At the r2SCAN level, Ti2PdN (space group R-3m) shows a calculated band gap Eg of 0.00 eV.
According to HSE06, ordered MgSe0.5Te0.5 (space group R-3m, #166) (uniaxially strained by +1% along [1-100], zero transverse strain) has a calculated band gap Eg of 1.12 eV.
At the HSE06 level, Ru2RhNiAl4 (space group Pmm2, #25) (uniaxially strained by -3% along [100]) shows a calculated band gap Eg of 0.00 eV.
According to r2SCAN, Ga3B2P3Sb2 (space group R3m, #160) (under biaxial strain of -0.5% in the (0001) plane) has a calculated band gap Eg of 0.00 eV.
According to MS-B86bl, HfAuAg2 (space group I4/mmm, #139) has a calculated band gap Eg of 0.00 eV.
According to GLLB-SC, SrCa2P2 (space group P-3m1, #164) has a calculated band gap Eg of 3.43 eV.
At the HSE06 level, Ti3Au2 (space group I4/mmm) shows a calculated band gap Eg of 0.00 eV.
According to PBE0, NaLuTe2 (space group P-3m1, #164) has a calculated band gap Eg of 2.63 eV.
According to HSE06, Rh2O3(II)-type In2O3 (under biaxial strain of +1.5% in the (001) plane) has a calculated band gap Eg of 2.37 eV. As measured, unstrained In2O3 (bixbyite, Ia-3) has an optical gap of 3.71 eV.
According to HSE06+D3(BJ), GeS2 (space group P21/c) (on the lattice of SiS2) has a calculated band gap Eg of 3.08 eV. In the lab, unstrained GeS2 (phase not stated) shows a band gap of 3.4 eV.
According to PBEsol, CdHfSb (space group P4/nmm, #129) (cell parameters taken from ZnHfSb) has a calculated band gap Eg of 0.00 eV.
At the PBEsol+DMFT level, YNi3Al2 (space group Cmmm, #65) shows a calculated band gap Eg of 0.00 eV.